Calculated properties

compound & space group & theory & colour CIELAB (L*) & colour CIELAB (a*) & colour CIELAB (b*) & colour CIELAB (C*) \\
\hline
monoclinic AlAu2Cu6 & C2/m & r²SCAN & 87 & 2 & 12 & 12 \\